Computed values

| formula | symmetry | system | functional | remark | result |
|---|---|---|---|---|---|
| Cl interstitial in amorphous In-Zn-O (In:Zn = 2:1) | - | at a site hosting a chloride anion at q = -1, Cl coordinated to Zn (2.43 Å) and In (2.55 Å), EF = EC, ½Cl2 reference | DD-PBE0 | a learned potential made the glass; not checked against measurements; one site in one model | energy required to form the defect in charge state -1 -0.60 eV |
| diamond cubic elemental silicon | - | hydrogen interstitial complexed with a substitutional antimony impurity, charge 0, C3v symmetry, local vibrational mode: the highest of 2, mainly a stretch of Si-H | r2SCAN | - | harmonic frequency shift on replacing the defect's hydrogen with deuterium -492.5 cm^-1; H/D wavenumber ratio in the harmonic approximation on deuteration of the defect 1.397; change in harmonic wavenumber when one silicon-28 atom 1.56 Å from the defect's hydrogen is replaced by silicon-30 -1.3 cm^-1 |
| gas-phase dissociative ionization e⁻ + MoOCl(OtBu) → MoOCl + OtBu⁺ (rearranged) + 2 e⁻ | - | - | r2SCAN-D4//ωB97X-D3(BJ) | not checked against measurements | thermochemical onset at 0 K 10.11 eV |
| bare AlN(10-10) | - | surface N atom (bonded to 3 Al, and to Al of the adsorbate; level with the adsorbate-free surface's top heavy atom; one of 2 alike) beside reacted AlCl3 (split into AlCl2 (on Al and N) and Cl (on Al)), coverage 1.08 per nm² | PBEsol ΔSCF on r2SCAN+rVV10 geometries | its lab check passed, but had no case like this; other products may be lower | binding energy Eb of the nitrogen 1s level with respect to the vacuum level of the surface without adsorbates (calibrated to one measured line) 401.69 eV; ΔBE(N 1s) vs. the substrate peak 0.33 eV |
| amorphous In-Ga-Zn oxide (In:Ga:Zn = 1:1:4) | - | O atom (bonded to 1 Ga and 2 Zn; 3.25 Å from the defect) at an O vacancy (charge 0; the missing O was bonded to 1 In and 3 Zn; nearest metals Zn at 1.5 Å, Zn at 1.7 Å, In at 1.9 Å, Zn at 2.5 Å and Zn at 3.6 Å) | HSE06 on r2SCAN geometries | such values missed their lab check; a learned potential made the glass | ¹⁷O QCC (C_Q) 5.13 MHz |
| dissociative electron attachment to gas-phase NI yielding I⁻ and N | - | - | B2GP-PLYP-D3(BJ)//ωB97X-D3(BJ) | not checked against measurements | thermochemical onset at 0 K -1.40 eV |
| amorphous 1:1:2 indium-gallium-zinc oxide | - | O atom (bonded to 1 Ga and 3 Zn; 3.92 Å from the defect) at an O vacancy holding two H (charge +2; as one H on metal and a hydroxyl; the missing O was bonded to 1 In, 1 Ga and 2 Zn; nearest metals In at 2.0 Å, Zn at 2.2 Å, Zn at 2.4 Å, Ga at 2.6 Å and Zn at 3.5 Å) | r2SCAN | not checked against measurements; a learned potential made the glass; includes a lasting rearrangement of the glass; without the cell's charged background, about 0.2 eV higher per unit of positive charge; with the core hole its sign may differ | O 1s BE shift (initial state only) vs. mean O BE of the defect-free film -0.01 eV; initial-state O 1s core-level shift (CLS) from the same atom's binding energy in the pristine structure 0.15 eV |
| one Rh atom on a free-standing pristine MoSe2 monolayer with the trigonal prismatic 1H structure | - | - | r2SCAN+rVV10 | not checked against measurements | Eb for penetration through the sheet, from the landing site 1.99 eV |
| free pair of neutral chlorine and selenium atoms | - | pair energy minus the sum of the isolated-atom energies, lowest state found | scalar-relativistic ωB97M-V | not checked against measurements | E_int at R = 1.1 Å 67.93 eV; E_int at R = 1.2 Å 42.89 eV; E_int at R = 1.3 Å 26.14 eV; E_int at R = 1.4 Å 15.12 eV; E_int at R = 1.5 Å 7.988 eV; E_int at R = 1.6 Å 3.431 eV |
| protolytic cleavage of a ligand from TiCl4 by (CH3)3CNH2 yielding Ti((CH3)3CNH)Cl3 and HCl in the gas phase | - | - | transition-state theory with Eckart tunneling on r2SCAN-D4//ωB97X-D3(BJ) | the same calculation in ωB97M-V missed its lab check on rates | log10 k_HPL at 100 °C (k in cm³/molecule/s) -21.0; log10 k_HPL at 200 °C (k in cm³/molecule/s) -19.7; log10 k_HPL at 300 °C (k in cm³/molecule/s) -18.8; log10 k_HPL at 400 °C (k in cm³/molecule/s) -18.2 |
| electron-impact cracking of PtCl(CO) gas to PtCl⁺ + CO + 2e⁻ | - | - | B2GP-PLYP-D3(BJ)//ωB97X-D3(BJ) | not checked against measurements | thermochemical onset at 0 K 12.31 eV |
| fluorite-type cobalt disilicide | - | nickel-on-cobalt substitution | PBEsol | not checked against measurements | one third of the trace of the isotropic elastic dipole tensor, Tr(P)/3 (positive if the defect expands the lattice) 0.9 eV |
| zirconium nickel oxide Zr3NiO | Cmcm | r²SCAN geometry, a < c < b setting | PBEsol | - | Sharvin conductance per unit area through the (111) plane 0.542 ×10¹⁵ S/m² |
| the reaction SiHF2* → SiHF* + F* on Si-terminated C49-TiSi2(021) (axes a < c < b) | - | - | rev-vdW-DF2 | not checked against measurements | reaction energy with each species adsorbed separately 0.14 eV |
| CH2C(CH)O + O → CH2C(C)O + OH reaction with all species adsorbed on Ru(10-11) | - | - | optB88-vdW//rev-vdW-DF2 | not checked against measurements | reaction energy with each species adsorbed separately 0.21 eV |
| Cl substituting for Si at the Σ3 (111)[1-10] symmetric tilt grain boundary in fluorite NiSi2 | - | one solute atom per 0.88 nm² | RPBE | not checked against measurements | solute binding energy at the most stable site relative to a substitutional site in bulk NiSi2, negative if bound -1.95 eV |